Computed values

When CoAsS [Pca21] is calculated with r2SCAN, the magnetic moment per atom is 0.00 μB/atom.
When Hf2NbAl [P4/mmm] is calculated with r2SCAN, the bulk modulus B0 is 121 GPa.
When AgAlTe2 [I-42d] (temperature: 300, grain: 20) is calculated with PBEsol, the phonon contribution to the thermal conductivity along c at 300 K (Peierls–Boltzmann equation, GGA-PBEsol) is 2.03 W/(m·K).
When the (110) surface of Cr2TeO6 [P42/mnm] is calculated with r2SCAN, the ionization potential is 6.65 eV.
We ran PBEsol on SrAu2Sb2 (strontium gold antimonide) [#11] and found that its resistivity ρ at 300 K is 43.2 μΩ-cm.
When lacunar spinel GaMo4S8 [#216] is calculated with r2SCAN, the enthalpy of formation is -0.93 eV atom⁻¹.
We ran r2SCAN+U with the gap of HSE06, with independent particles on Cu3ZnV4O14 (copper zinc vanadium oxide) [#1] and found that its film k at 193 nm is 1.07 and its 193 nm refractive index (RI) of the film is 2.28.
When the ordered Zr0.2Ti0.8C (31-2) surface [#12] is calculated with r2SCAN, the work function Φ is 4.42 eV.
We ran r2SCAN on MgNi12Al3 intermetallic [#123] and found that its maximum local magnetic moment is 0.48 μ_B, its magnetization is 0.26 T, its Fermi-level spin polarization magnitude is 60 % and its ferromagnetic stabilization energy relative to the lowest competing magnetic order is 18 meV per magnetic atom.
When KBi5S8 (potassium bismuth sulfide) [#8] is calculated with r2SCAN+rVV10, the atomic volume is 28.4 Å3/atom.
We ran AMSET without the carriers' screening of phonons (r2SCAN's bands fitted to HSE06's, with spin-orbit coupling) on ordered CuGa0.5Al0.5S2 [#82] and found that its n-type carrier mobility at 600 K computed with AMSET is 122 cm²/(V s), its peak n-type thermoelectric power factor S²σ at 600 K from AMSET is 5.7 μW/(cm K²), its Seebeck coefficient calculated with AMSET at 600 K and an electron concentration of 10¹⁹ cm⁻³ is -206 μV K⁻¹, its zT_max (n-type, 600 K, assumed κ_lat) is 0.28, its μe (AMSET, 600 K, second-best axis) is 121 cm²/(V s) and its inverse electron lifetime due to polar phonons in the impurity-free crystal at 600 K is 51.9 per ps.
When Zn2Ti3O8 (zinc titanium oxide) [#212] is calculated with r2SCAN+U, the magnetic moment per atom is 0.00 μB/atom.
We ran r2SCAN on sodium zinc orthosilicate [#7] and found that its r2SCAN phonon thermal conductivity in the a direction at 300 K from Boltzmann transport theory is 5.19 W/(m·K), its r2SCAN lattice thermal conductivity κL in the b direction at 300 K from the phonon Boltzmann equation is 4.21 W/(m·K), its r2SCAN BTE lattice thermal conductivity along c at 300 K is 5.86 W/(m·K), its phonon mean free path at 50% cumulative lattice thermal conductivity at 300 K (BTE, r2SCAN) is 56.7 nm, its average lattice thermal conductivity κL at 300 K without isotope scattering (Boltzmann transport equation, r2SCAN) is 5.39 W/(m·K) and its four-phonon contribution to the total scattering rate of heat-carrying phonons at 300 K (BTE, r2SCAN) is 9.6 %.
We ran r2SCAN, from the optical spectrum on Y3MgIn2 [P-3m1] and found that its Drude plasma frequency is 2.34 eV.
When MnGe [P213] is calculated with r2SCAN, the magnetic moment per atom is 0.00 μB/atom. Experimentally, MnGe (P213) has a saturation moment per atom of 0.95 μB (B20, in a saturating field, 5 K, approximate; field-induced technical saturation above about 13 T, helimagnet, magnetization curves).
When LiCuV2O6 [R3] (temperature: 300, bands: hse06, carriers: electrons, doping: 19) is calculated with strained cells' stresses (r2SCAN+U), the longitudinal modulus used as AMSET input is 187 GPa.